Calculated properties

1. Sn2CdSe2S (space group I4/mmm): LDA (remark: doubtful: it includes the strain energy of another functional's geometry) energy of mixing from CdSn2S3 and CdSn2Se3 in the I4/mmm structure 14.50 meV/atom